DFT (r2SCAN) gives TiV2Cr [P4/mmm] a formation enthalpy of 0.07 eV/atom.

DFT (r2SCAN) gives orthorhombic YSnSi [Cmcm] a formation enthalpy of -0.60 eV/atom.

DFT (r2SCAN) gives ZnAlBS4 [I-4] a formation enthalpy of -0.89 eV/atom.

DFT (r2SCAN) predicts that orthorhombic YAg3 [Pmmn] has a formation enthalpy of -0.25 eV/atom.